Simulation summary

At the LAK with a full core hole on r2SCAN geometries level, an O atom (neighbours In at 2.01 Å (which has 5 O), In at 2.12 Å (4 O), In at 2.15 Å (6 O); 3.02 Å from the defect) at an O vacancy (charge 0; the missing O was bonded to 3 In and 1 Ga; nearest metals In at 1.8 Å, Ga at 1.9 Å, In at 2.6 Å, In at 3.4 Å and In at 3.6 Å) in amorphous InGaZnO_x (In/Ga/Zn molar ratio 2/1/1) (broadened by 1 eV, energy scale aligned to the experimental peak of ZnO) (remark: not checked against measurements; a learned potential made the glass) shows an O K-edge XANES peak height (absolute cross section, peak 1 of 2) of 0.78 Mb and a cross section at the 2nd of 2 maxima in the O K-edge NEXAFS of 0.70 Mb. According to r2SCAN with a full core hole, an O atom (neighbours In at 2.13 Å (which has 5 O), In at 2.14 Å (5 O), In at 2.29 Å (5 O), In at 2.29 Å (5 O); 2.79 Å from the defect) at an O vacancy (charge +2; the missing O was bonded to 3 In and 1 Zn; nearest metals In at 2.0 Å, Zn at 2.2 Å, In at 2.2 Å, In at 2.9 Å and Zn at 3.1 Å) in amorphous InGaZnO_x (In/Ga/Zn molar ratio 10/1/1) (broadened by 1 eV, energy scale aligned to the experimental peak of ZnO) (remark: not checked against measurements; a learned potential made the glass; includes a lasting rearrangement of the glass) has an O K-edge XANES peak height (absolute cross section, peak 1 of 2) of 1.18 Mb and a cross section at the 2nd of 2 maxima in the O K-edge NEXAFS of 0.81 Mb. At the r2SCAN with half a core hole level, an O atom (neighbours Ga at 1.80 Å (which has 4 O), In at 2.07 Å (6 O), Zn at 2.09 Å (5 O)) in amorphous InGaZnO_x (In/Ga/Zn molar ratio 1/4/1) (defect-free quenched configuration #7, spectral broadening 1 eV, measured ZnO peak used as the energy calibration standard) (remark: not checked against measurements; a learned potential made the glass) shows an O K-edge XANES peak height (absolute cross section, peak 1 of 5) of 0.87 Mb, a cross section at the 2nd of 5 maxima in the O K-edge NEXAFS of 0.98 Mb, an O K-edge XANES peak cross-section (peak 3 of 5) of 1.01 Mb, an O K-edge XAS intensity at the top of peak 4 of 5 (as a cross section) of 0.75 Mb and an O K-edge XAS intensity at the top of peak 5 of 5 (as a cross section) of 0.52 Mb. According to LAK with a full core hole on r2SCAN geometries, an O atom (neighbours Ga at 1.92 Å (which has 5 O), Zn at 1.93 Å (4 O), Zn at 1.95 Å (4 O), Zn at 2.39 Å (5 O)) in Ga-Zn-O in the amorphous phase (Ga:Zn at. ratio 1:2) (defect-free quenched configuration #1, spectral broadening 1 eV, measured ZnO peak used as the energy calibration standard) (remark: not checked against measurements; a learned potential made the glass) has an O K-edge XANES peak height (absolute cross section, peak 1 of 3) of 1.13 Mb, a cross section at the 2nd of 3 maxima in the O K-edge NEXAFS of 0.51 Mb and an O K-edge XANES peak cross-section (peak 3 of 3) of 0.43 Mb. According to r2SCAN with a full core hole, an O atom (neighbours Ga at 1.87 Å (which has 4 O), Ga at 1.88 Å (5 O), Ga at 1.89 Å (4 O); 2.45 Å from the defect) at an O vacancy (charge 0; the missing O was bonded to 2 Ga and 1 Zn; nearest metals Ga at 1.3 Å, Zn at 1.8 Å, Ga at 2.4 Å, Ga at 2.9 Å and Zn at 3.5 Å) in Ga-Zn-O in the amorphous phase (Ga:Zn at. ratio 5:1) (broadened by 1 eV, energy scale aligned to the experimental peak of ZnO) (remark: not checked against measurements; a learned potential made the glass) has an O K-edge XANES peak height (absolute cross section, peak 1 of 2) of 1.42 Mb and a cross section at the 2nd of 2 maxima in the O K-edge NEXAFS of 0.80 Mb. At the r2SCAN with a full core hole level, an O atom (neighbours Zn at 1.87 Å (which has 3 O), Zn at 2.06 Å (4 O), In at 2.23 Å (5 O), In at 2.30 Å (5 O); 3.11 Å from the defect) at an O vacancy (charge +2; the missing O was bonded to 2 In and 2 Zn; nearest metals Zn at 2.3 Å, In at 2.3 Å, In at 2.4 Å, Zn at 2.9 Å and Zn at 3.2 Å) in amorphous InGaZnO_x (In/Ga/Zn molar ratio 1/1/2) (broadened by 1 eV, energy scale aligned to the experimental peak of ZnO) (remark: not checked against measurements; a learned potential made the glass; includes a lasting rearrangement of the glass) shows an O K-edge XANES peak height (absolute cross section, peak 1 of 4) of 1.28 Mb, a cross section at the 2nd of 4 maxima in the O K-edge NEXAFS of 0.80 Mb, an O K-edge XANES peak cross-section (peak 3 of 4) of 0.63 Mb and an O K-edge XAS intensity at the top of peak 4 of 4 (as a cross section) of 0.41 Mb. According to r2SCAN with a full core hole, an O atom (neighbours Ga at 2.04 Å (which has 5 O), In at 2.21 Å (6 O), In at 2.27 Å (6 O), In at 2.29 Å (6 O)) in amorphous In-Ga-Zn oxide (In:Ga:Zn = 2:1:2) (defect-free, quenched sample 7, 1 eV broadening, energy scale calibrated to ZnO's measured peak) (remark: not checked against measurements; a learned potential made the glass) has an O K-edge XANES peak height (absolute cross section, peak 1 of 2) of 0.99 Mb and a cross section at the 2nd of 2 maxima in the O K-edge NEXAFS of 0.78 Mb. According to r2SCAN with a full core hole, an O atom (neighbours Zn at 1.98 Å (which has 4 O), Zn at 2.06 Å (5 O), In at 2.10 Å (5 O), In at 2.16 Å (5 O)) in amorphous InGaZnO4 of low density (4.75 g/cm³) (defect-free, quenched sample 6, 1 eV broadening, energy scale calibrated to ZnO's measured peak) (remark: not checked against measurements; a learned potential made the glass) has an O K-edge XANES peak height (absolute cross section, peak 1 of 3) of 1.03 Mb, a cross section at the 2nd of 3 maxima in the O K-edge NEXAFS of 0.72 Mb and an O K-edge XANES peak cross-section (peak 3 of 3) of 0.59 Mb. According to r2SCAN with a full core hole, an O atom (neighbours Ga at 1.85 Å (which has 4 O), Zn at 1.94 Å (4 O), Zn at 1.99 Å (4 O); 2.36 Å from the defect) at an O vacancy (charge +2; the missing O was bonded to 1 Ga and 2 Zn; nearest metals Zn at 2.0 Å, Zn at 2.7 Å, Ga at 2.7 Å, Zn at 2.8 Å and Zn at 3.0 Å) in Ga-Zn-O in the amorphous phase (Ga:Zn at. ratio 1:5) (broadened by 1 eV, energy scale aligned to the experimental peak of ZnO) (remark: not checked against measurements; a learned potential made the glass; includes a lasting rearrangement of the glass) has an O K-edge XANES peak height (absolute cross section, peak 1 of 3) of 0.79 Mb, a cross section at the 2nd of 3 maxima in the O K-edge NEXAFS of 0.80 Mb and an O K-edge XANES peak cross-section (peak 3 of 3) of 0.54 Mb. According to r2SCAN with half a core hole, an O atom (neighbours Ga at 1.90 Å (which has 4 O), Zn at 2.10 Å (4 O), In at 2.22 Å (5 O), In at 2.26 Å (6 O); 2.76 Å from the defect) at an O vacancy (charge +2; the missing O was bonded to 2 In, 1 Ga and 1 Zn; nearest metals Zn at 2.2 Å, In at 2.3 Å, In at 2.3 Å, Ga at 2.9 Å and Ga at 3.2 Å) in amorphous In-Ga-Zn oxide (In:Ga:Zn = 1:3:2) (1 eV broadening, energy scale calibrated to ZnO's measured peak) (remark: not checked against measurements; a learned potential made the glass) has an O K-edge XANES peak height (absolute cross section, peak 1 of 4) of 1.09 Mb, a cross section at the 2nd of 4 maxima in the O K-edge NEXAFS of 1.22 Mb, an O K-edge XANES peak cross-section (peak 3 of 4) of 0.62 Mb and an O K-edge XAS intensity at the top of peak 4 of 4 (as a cross section) of 0.51 Mb. At the LAK with a full core hole on r2SCAN geometries level, an O atom (neighbours Ga at 1.92 Å (which has 4 O), Ga at 1.93 Å (4 O), Zn at 2.08 Å (4 O), Ga at 2.18 Å (5 O)) in amorphous Ga-Zn oxide (Ga:Zn = 1:1) (defect-free, quenched sample 3, 1 eV broadening, energy scale calibrated to ZnO's measured peak) (remark: not checked against measurements; a learned potential made the glass) shows an O K-edge XANES peak height (absolute cross section, peak 1 of 2) of 1.91 Mb and a cross section at the 2nd of 2 maxima in the O K-edge NEXAFS of 1.02 Mb. At the LAK with a full core hole on r2SCAN geometries level, an O atom (neighbours Ga at 1.92 Å (which has 4 O), In at 2.27 Å (6 O), Zn at 2.28 Å (5 O), In at 2.33 Å (6 O), In at 2.51 Å (6 O)) in amorphous InGaZnO_x (In/Ga/Zn molar ratio 3/2/1) (defect-free quenched configuration #5, spectral broadening 1 eV, measured ZnO peak used as the energy calibration standard) (remark: not checked against measurements; a learned potential made the glass) shows an O K-edge XANES peak height (absolute cross section, peak 1 of 4) of 1.03 Mb, a cross section at the 2nd of 4 maxima in the O K-edge NEXAFS of 0.78 Mb, an O K-edge XANES peak cross-section (peak 3 of 4) of 0.78 Mb and an O K-edge XAS intensity at the top of peak 4 of 4 (as a cross section) of 0.53 Mb.